DFT results

Task: estimate the RPBE on rescaled r2SCAN geometries result for a free-standing (010) nanofilm (thickness 0.18 nm) of orthorhombic Ni2Si (Pnma, No. 62) (1 monolayer) (remark: not checked against measurements).
Answer: excess energy with respect to bulk at 0 K 1.235 eV/atom and surface excess energy based on nominal area at 0 K 1.65 J/m2